DFT results

* reaction CH3* → CH2* + H* on Al/Ni-terminated NiAl(110) precovered with 5.3 CH3 per nm², 0.94 nm² cell: harmonic transition-state theory on RPBE//rev-vdW-DF2 log10 of the forward rate constant in s⁻¹ (200 °C) 3.1, log10 of the forward rate constant in s⁻¹ (300 °C) 4.9, log10 of the forward rate constant in s⁻¹ (400 °C) 6.1, log10 of the backward rate constant in s⁻¹ (300 °C, per site at unit coverages) 7.1
* monoclinic (P21/c) ZrO2 with Al on 6.25% of the cation sites, compensating vacancies on 1.56% of the O sites and uncompensated vacancies on 3.12% of the O sites, stress-free, one quasi-random Zr30Al2O61 cell: r²SCAN (remark: not checked against measurements) shortest edge of the pseudocubic cell 5.144 Å, middle edge of the pseudocubic cell 5.184 Å, longest edge of the pseudocubic cell 5.311 Å